DFT results

r2SCAN+D3(BJ) predicts that Cs2UO4 in I4/mmm (+0.75% biaxial strain in the (001) plane) (remark: without LO-TO splitting) has an ω_max(Γ) of 675 cm⁻¹.